Formula  Space group  System  Method  Remark  Relaxed cleavage energy (sum over both faces) [J m-2]
cubic Cu  Fm-3m  brittle cleavage along a (111) sheet of Sn solutes occupying Cu lattice sites, Sn areal density 18.09 nm⁻², i.e. 1 per 2D primitive cell, uncharged cell, interlayer spacing 2.06 Å at the cut  PBEsol on rescaled r2SCAN geometries  not checked against measurements  1.486